Simulation summary

Compound; Symmetry; Case; Method; Remark; Result
Σ17 (223) symmetric tilt CSL boundary about the [1-10] axis in fcc Al; -; -; r2SCAN; -; radius of the largest interstitial hole, to the nearest nucleus 2.23 Å
single Al atom on unsupported pristine trigonal-prismatic (1H) monolayer MoS2 at 2% equibiaxial tensile strain; -; where it lands; r2SCAN+rVV10; -; "Bader charge of Al 1.02 e; shortest Al-S distance 2.57 Å; shortest Al-Mo distance 3.25 Å"
zinc-blende BP; F-43m; vacancy on P's site, charge +1, no free-carrier scattering, 1e20 defects/cm³, 300 K, relaxation-time approximation; r2SCAN + T-matrix and Boltzmann transport; "this method missed its lab check on dopants that give free carriers; a lower structure may have been missed; this charge state may not be the stable one"; "phonon frequency (below which 50% of the heat is carried) 2.9 THz; phonon mean free path (below which 50% of the heat is carried) 700 nm"
am-InGaZnO4; -; "O atom (bonded to 1 In and 2 Ga; 2.77 Å from the defect) at an O vacancy (charge 0; the missing O was bonded to 3 In and 1 Ga; nearest metals In at 1.7 Å, In at 2.2 Å, Ga at 2.2 Å, In at 2.3 Å and Ga at 3.5 Å)"; LAK on r2SCAN geometries; "such values missed their lab check; a learned potential made the glass; it may ionize in a larger cell; the sign means little, as η is near 1"; quadrupole coupling C_Q of ¹⁷O -4.12 MHz
α-cristobalite SiO2(101) with a surface OCH3 density of 4.9 nm⁻²; -; (dimethylamino)trimethylsilane adsorbed, 1.63 nm² cell; transition-state theory on ωB97M-V//r2SCAN+rVV10; "not checked against measurements; a lower, reacted state exists"; log10 of the rate constant of molecular desorption in s⁻¹ (150 °C) 12.4
orthorhombic disilicon dinitride oxide; Cmc2_1; Zn substitutional on Si (ZnSi), net spin 3 μB at charge +1 and 2 μB at charge 0, in a metastable form at charge 0; r2SCAN; "the spin is unsure; from an extrapolated curve; such barriers missed their lab check, and real ones can be far lower"; "classical capture barrier from the configuration-coordinate curves (hole capture at charge 0) 0.12 eV; Marcus capture barrier (hole capture at charge 0) 0.12 eV"
gallium mononitride; -; Ga antisite on the N site (GaN), charge +2, spin 1, about C3v symmetry, nucleus: Ga with 3 N at 1.90 to 1.92 Å and 1 Ga at 2.37 Å, 2.37 Å from the atom with the most spin, mean of 3 alike; PBEsol on HSE06 geometries; -; "quadrupole coupling eQVzz/h of ⁶⁹Ga 38.8 MHz; net spin on the atom (in its Voronoi cell) 0.164 electrons"
amorphous InGaO_x (In/Ga = 2/1); -; "O atom (bonded to 3 In and 1 Ga; 2.57 Å from the defect) at interstitial H (charge -1; as H on metal; nearest metals In at 1.9 Å, In at 1.9 Å, Ga at 2.5 Å, Ga at 2.6 Å and In at 3.2 Å)"; r2SCAN; "such values missed their lab check; a learned potential made the glass; usually not the lowest form at this charge; includes a lasting rearrangement of the glass"; "quadrupole coupling C_Q of ¹⁷O 2.46 MHz; field-gradient asymmetry η 0.56"